| compound | space group | method | result |
|---|---|---|---|
| CoPt5Cu4 | P4/mmm | EAM (force field) | elastic constant C44 84.72 GPa; Poisson's ratio (Hill average) 0.375; longitudinal speed of sound in a polycrystal 4.055 km/s; transverse speed of sound in a polycrystal 1.816 km/s; elastic Debye temperature 260.6 K |
| Y3Ag2Al | P4/mmm | PET-OMAD-S (machine-learned potential) | elastic constant C44 41.70 GPa; Poisson's ratio (Hill average) 0.305; longitudinal speed of sound in a polycrystal 4.120 km/s; transverse speed of sound in a polycrystal 2.182 km/s; elastic Debye temperature 255.6 K |
| AgInSn | F-43m | GGA-PBEsol | elastic constant C44 14.66 GPa; Poisson's ratio (Hill average) 0.400; longitudinal speed of sound in a polycrystal 3.246 km/s; transverse speed of sound in a polycrystal 1.327 km/s; elastic Debye temperature 154.9 K |
| Ba2CdZnO2S2 | P3m1 | SevenNet-0+D3(BJ) (machine-learned potential) | elastic constant C44 23.89 GPa; Poisson's ratio (Hill average) 0.346; longitudinal speed of sound in a polycrystal 4.094 km/s; transverse speed of sound in a polycrystal 1.987 km/s; elastic Debye temperature 234.2 K |
| Ag6InAl | R-3 | MACE-MPA-0 (machine-learned potential) | elastic constant C44 10.91 GPa; Poisson's ratio (Hill average) 0.393; longitudinal speed of sound in a polycrystal 3.250 km/s; transverse speed of sound in a polycrystal 1.366 km/s; elastic Debye temperature 172.4 K |
| HfZr3Pd2 | P4mm | PET-MAD-S 1.6 (machine-learned potential) | elastic constant C44 59.27 GPa; Poisson's ratio (Hill average) 0.356; longitudinal speed of sound in a polycrystal 3.993 km/s; transverse speed of sound in a polycrystal 1.886 km/s; elastic Debye temperature 233.0 K |
| YbNbO4 | I4_1/amd | r²SCAN | elastic constant C44 17.93 GPa; Poisson's ratio (Hill average) 0.384; longitudinal speed of sound in a polycrystal 5.531 km/s; transverse speed of sound in a polycrystal 2.405 km/s; elastic Debye temperature 336.1 K |
| Li6AgPdGa4Al6 | P-62m | PET-MAD-S 1.6 (machine-learned potential) | elastic constant C44 37.07 GPa; highest zone-centre vibration of the computed cell 381.9 cm⁻¹; energy of mixing from Li3PdGa2Al3 and Li3AgGa2Al3 in the P-62m structure 0.158 meV/atom; Poisson's ratio (Hill average) 0.223; longitudinal speed of sound in a polycrystal 5.423 km/s; transverse speed of sound in a polycrystal 3.240 km/s |